substitutional nitrogen (N_O) with additional hydrogen near the a-Al₂O₃/a-InGaZn₄O₇ heterointerface, distance from interface 1 into the amorphous InGaZn₄O₇: 6.4 Å / r2SCAN meta-GGA (remark: one site in one model; shallow levels aren't counted; includes a wider rearrangement of the stack; its depth differs with its charge) / stable charge state at the a-InGaZn₄O₇ VBM 4 e / charge state of lowest formation energy at the conduction band minimum of amorphous InGaZn₄O₇ 0.00 e
an O vacancy with added 2 H near the interface of amorphous HfO2 on amorphous InGaZn4O7, 0.6 Å into the amorphous InGaZn4O7 from interface 1 / HSE06 hybrid DFT (remark: one site in one model; shallow levels aren't counted; the passivant doesn't stay bonded at the defect; a nearby site is lower; a lower state of another sort isn't counted) / stable charge state at the a-InGaZn₄O₇ VBM 4 e / charge state of lowest formation energy at the conduction band minimum of amorphous InGaZn₄O₇ 2 e